With r2SCAN, we obtain for the 12 non-hydroxyl O atoms (those within 4 Å of the defect) at interstitial H (charge -1; as a hydroxyl; nearest metals Ga at 2.5 Å, In at 2.7 Å, Ga at 2.7 Å, Ga at 2.9 Å and Ga at 2.9 Å) in indium gallium oxide (amorphous, 1 In per 5 Ga) (remark: not checked against measurements; a learned potential made the glass; metals trap two of the electrons, and in HSE06 such forms are almost never as stable as charge +1; without the cell's charged background, about 0.2 eV higher per unit of positive charge) an average O 1s XPS binding-energy shift (initial-state approximation, referenced to the same atoms without the defect) of -0.02 eV.
Calculations on the 17 non-hydroxyl O atoms (those within 4 Å of the defect) at an O vacancy holding two H (charge 0; as one H on metal and a hydroxyl; the missing O was bonded to 3 In; nearest metals In at 2.0 Å, In at 2.2 Å, In at 2.3 Å, Zn at 3.0 Å and In at 3.2 Å) in glassy InGaZnO4 with r2SCAN (remark: not checked against measurements; a learned potential made the glass; includes a lasting rearrangement of the glass) yield an average O 1s XPS binding-energy shift (initial-state approximation, referenced to the same atoms without the defect) of 0.21 eV.